{"compound": "Na₂Ho₂B₂TeO₁₀", "space_group": "P2₁/c, monoclinic", "system": "at 600 K", "method": "DFT (r2SCAN)", "median phonon MFP for thermal transport [nm]": 14, "v_median of heat-carrying phonons [km/s]": 2.7, "median τph (heat carriers) [ps]": 4.2}
{"compound": "ordered BaTe₀.₅Se₀.₅", "space_group": "R3̄m, rhombohedral", "method": "r²SCAN+rVV10", "maximum phonon frequency [cm-1]": 159, "highest zone-center longitudinal optical phonon frequency [cm-1]": 159, "average phonon wavenumber [cm-1]": 89, "equivalent Debye temperature for the first phonon frequency moment [K]": 172, "largest gap in the phonon spectrum [cm-1]": 0, "zero-point vibrational energy (ZPVE) [meV per atom]": 16.6}
{"compound": "La₃TaO₇", "space_group": "P1̄, triclinic", "method": "DFT (r2SCAN)", "remark": "without LO-TO splitting", "highest Γ-point phonon frequency [cm-1]": 832}
{"compound": "Y₂ZnO₄", "space_group": "C2/m, monoclinic", "system": "mobile electrons", "method": "HSE06 + SOC", "Seebeck coefficient S at T = 600 K and doping concentration 1e+18 cm⁻³ [μV/K]": -507, "Seebeck coefficient S at T = 600 K and doping concentration 1e+19 cm⁻³ [μV/K]": -311, "Seebeck coefficient S at T = 600 K and doping concentration 1e+20 cm⁻³ [μV/K]": -134}